Simulation summary

monoclinic BiMn2Na3O6 (C2/m) (at 10 gigapascals) was studied in HSE06, where its maximum first-shell Na–neighbour separation r_max equals 2.492 Å and its relative change in volume ΔV/V0 equals -8.910 %.
orthorhombic NiNa2O2 (Immm) was studied in r2SCAN, where its maximum first-shell Na–neighbour separation r_max equals 2.308 Å.
Within r2SCAN, Na2LiCa6N3Se3 (C2/m) (-1.5% biaxial strain in the (100) plane) is found to have a maximum first-shell Na–neighbour separation r_max of 2.319 Å and a (100) out-of-plane strain of 0.823 %.
orthorhombic Na4Si3Ge (Pmm2) was studied in r2SCAN, where its maximum first-shell Na–neighbour separation r_max equals 3.822 Å.
monoclinic CoAuNa2O4 (Pm) (+2% isotropic strain within the (100) plane) was studied in PBEsol, where its maximum first-shell Na–neighbour separation r_max equals 2.624 Å and its (100) out-of-plane strain equals -0.389 %.
Within HSE06, orthorhombic Na2SiSe3 (Cmc2_1) (+1% isotropic strain within the (001) plane) is found to have a maximum first-shell Na–neighbour separation r_max of 3.142 Å and a (001) out-of-plane strain of -0.560 %.
monoclinic Sn2CdNa6 (C2/m) (at 6 gigapascals) was studied in r2SCAN, where its maximum first-shell Na–neighbour separation r_max equals 3.706 Å and its relative change in volume ΔV/V0 equals -19.61 %.
NaHg (Cmcm) was studied in PBEsol, where its maximum first-shell Na–neighbour separation r_max equals 3.752 Å.